crystal & functional & remark & result \\
\hline
PtSi(011)/BaNiO3(10-10) & r²SCAN+rVV10 & - & shortest film–substrate distance 1.59 Å; interfacial dipole 2.38 eV \\
AlGa3N4(010) [wurtzite (11-20)] on CuBr(110) & r²SCAN+rVV10 with HSE06 band edges & - & VBO (film relative to the substrate) -1.24 eV; CBO (film relative to the substrate) 0.30 eV \\
Tl3W gate on a-SiO2 & r²SCAN & a learned potential made the glass & metal gate effective work function 3.800 eV; work function of the separated electrode 3.626 eV; unrelaxed work of separation 0.149 J/m^2 \\
hexagonal CuAlO2(10-10)/AlInAs2(001) [zincblende (100)] & r²SCAN+rVV10 & - & separation work 0.51 J/m^2; shortest film–substrate distance 2.34 Å; interfacial dipole -0.56 eV \\